{"compound": "Cu6P3As", "space_group": "R-3m", "method": "GGA-PBEsol", "D_calc [g/cc]": 5.919, "mean nearest-neighbour distance [angstrom]": 2.300, "lattice constant a [angstrom]": 7.640, "c [angstrom]": 9.143, "average Cu-site bond length (8 nearest neighbors) [angstrom]": 2.502}